Computed values

| Crystal | Symmetry | Case | Functional | Remark | Result | measured |
|---|---|---|---|---|---|---|
| GaMn₂Cr | P4/mmm | - | PBEsol | doubtful | mean atomic volume 11 Å3/atom | - |
| GaS | C2/m | - | r²SCAN+D3(BJ) | - | length of lattice vector a 15.96 Å; cell length b 3.577 Å; lattice parameter c 9.373 Å; ρ 3.904 g/cc; mean nearest-neighbor separation 2.330 Å; β (conventional cell) 103.8 degrees | GaS (P63/mmc): density 3.86 g/cm³ (298 K) |
| Zn₄NiY | P-6m2 | - | r²SCAN+rVV10 | - | formation energy per atom -0.4 eV per atom | - |
| NiLa₅Te₂(100) | Pbam | thickness t = 8.1 Å | PBEsol+DMFT | - | highest long-lived on-site d-electron moment in the paramagnetic (PM) phase 0.082 μB; maximum equal-time d-shell moment 1.057 μB; m*/m_band 1.031 | - |
| C11b AlCr₂ | I4/mmm | Ir_Al center, site fraction 1/9 | PBEsol | - | DOS within ~0.4 eV of EF 0.856 states/eV per atom | - |
| Co2PdNi2 | - | (10-11) film, about 9 Å thick (on the ordered crystal's own axes), with Pt for the outermost Pd | r2SCAN | - | calculated bandgap energy 0.0 eV | - |
| LaNiSb | P63/mmc | Si substituting for Sb, 1 in 8 | r²SCAN+SOC | - | energy of substitution 0.7 eV | - |
| 1T-PtSe₂ | P-3m1 | - | r²SCAN+rVV10 | - | DOS within ~0.4 eV of EF 0.224 states/eV per atom | - |
| ordered SnS₀.₇₅Se₀.₂₅Te | P3m1 | V_Te⁰ center (site 1 of 4), 36 atoms per supercell | r²SCAN+D3(BJ) | doubtful: the cells may differ in a second way, such as a distortion that only some of them made, so their differences needn't come from the stated change | mean outward relaxation of the nearest neighbours around the defect 0.014 Å; displacement d_max of the most displaced host atom 2.613 Å | - |
| AgMgSr₆ | I4/mmm | - | HSE06 | doubtful: it includes the strain energy of another functional's geometry | formation energy per atom 0.0 eV per atom | - |
| MoW₁₂Ta₃ | C2/m | Zr_W center (site 5 of 6), site fraction 1/36 | r2SCAN | doubtful | energy of substitution 0.9 eV | - |
| Pt₂MnSe₆ | C2/m | 2D slab, number of layers: 1 | LDA | - | largest on-site spin moment 2.972 μB | - |
| MnFe2Ni3 | Amm2 | (110) surface, 7.4 Å film | r2SCAN | - | magnetization M 2.1 μB/atom | - |
| ordered Sn₁.₅Si₁.₅N₄ | C2 | V_N⁰ center (site 3 of 4), 28 atoms per supercell | HSE06 | - | calculated widest DOS gap near the Fermi level EF 1.205 eV; calculated energy gap between occupied and unoccupied states 0.953 eV; net spin magnetisation per cell 1 μB; largest on-site spin moment 0.172 μB | - |
| ordered Mg₀.₅Zn₀.₅S₀.₇₅Te₀.₂₅(010) | Cm | thickness t = 6.0 Å | PBEsol | - | CBM depth below vacuum 3.4 eV | - |
| Ga₄Au₄PdNi₃Pt₄ | I4mm | - | r2SCAN | - | ρ 15.23 g/cc; mean nearest-neighbor separation 2.566 Å; length of lattice vector a 5.769 Å; lattice parameter c 13.95 Å; average distance from Pd to its 13 nearest neighbors 2.751 Å; average distance from Ni to its 13 nearest neighbors 2.727 Å | - |
| In₃PdIrTi₃ | P-6 | Mo_Ti center, site fraction 1/9 | PBEsol | - | DOS within ~0.4 eV of EF 0.688 states/eV per atom | - |
| SrRh6As4 | P-6m2 | neutral Rh vacancy (11-fold site), 33-atom cell, from the pure elements | r2SCAN | - | formation energy 1.1 eV | - |
| CdPbBr₂I₂ | C2/m | 2D slab, 2 monolayers | r²SCAN+rVV10 | - | VBM depth below vacuum 6.7 eV | - |
| Ga₃Ni₂Co(101) | P4/mmm | thickness t = 10.7 Å | HSEsol | - | DOS within ~0.2 eV of EF 0.301 states/eV per atom | - |
| ordered MgBr₀.₅I₁.₅ | Pm | - | r²SCAN+D3(BJ) | - | formation energy per atom -1.6 eV per atom | - |
| monoclinic Y₂O₃ | C2/m | Ta_Y center (site 2 of 3), site fraction 1/18 | PBEsol | - | length of lattice vector a 13.79 Å; cell length b 3.448 Å; lattice parameter c 8.546 Å; average bond length at the dopant site (7 nearest neighbors) 2.264 Å; relative change in mean atomic volume -0.986 % | - |
| CrInO₃(10-11) | R-3 | thickness t = 8.6 Å | HSE06 | - | CBM depth below vacuum 4.2 eV | - |
| ordered BaGaAlSe₂.₅S₁.₅ | P1 | - | PBEsol | - | transverse acoustic velocity vT in polycrystalline form 2.020 km s⁻¹; Debye temperature from elastic wave velocities 223.4 K | - |